Simulation summary

## CsAu2Sb in Fd-3m, cubic
r2SCAN meta-GGA results
formation energy: -0.23 eV/atom

## Tl2NiCoCl6 in P4/mmm, tetragonal
r2SCAN+U+rVV10 results
formation energy: -1.08 eV/atom

## LaGeSb in Cmcm
r2SCAN meta-GGA results
formation energy: -0.93 eV/atom

## Na2ZnSnS4 in I-4
r2SCAN meta-GGA results
formation energy: -0.99 eV/atom

## SrBiO2I in Cmcm, orthorhombic
DFT (PBE) results
formation energy: -1.83 eV/atom

## V2Be3B in Cmcm, orthorhombic
r2SCAN meta-GGA results
formation energy: -0.36 eV/atom

## LaScMoO6 in P21212, orthorhombic
r2SCAN+rVV10 results
formation energy: -3.18 eV/atom

## Hf2NbV3Al3 in R-3m, rhombohedral
r2SCAN meta-GGA results
formation energy: -0.28 eV/atom

## LuYCl6 in Amm2, orthorhombic
r2SCAN+rVV10 results
formation energy: -2.65 eV/atom

## Eu(OCN)2 in Fdd2, orthorhombic
r2SCAN meta-GGA results
formation energy: -1.21 eV/atom

## TiSiSe3 in P-1, triclinic
r2SCAN+rVV10 results
formation energy: -0.90 eV/atom

## UON in P4/nmm, tetragonal
r2SCAN meta-GGA results
formation energy: -2.62 eV/atom

## TiCuGeAs in P4/nmm, tetragonal
DFT (PBE) results
formation energy: -0.42 eV/atom

## Y2FeC4 in Ibam, orthorhombic
DFT (PBE) results
formation energy: -0.31 eV/atom

## L10 CrPd
DFT (PBE) results
formation energy: -0.03 eV/atom

## KAsF6 in R-3, rhombohedral
r2SCAN meta-GGA results
formation energy: -2.65 eV/atom